Computed values

## monoclinic ordered In0.25Ga0.375Al0.375N (Pm), ordering with Pm symmetry, 67% of pairs unlike
LDA results
remark: doubtful: it includes the strain energy of another functional's geometry
energy difference ΔE with respect to the Pm arrangement having 60% dissimilar-atom pairs: -1.076 meV atom⁻¹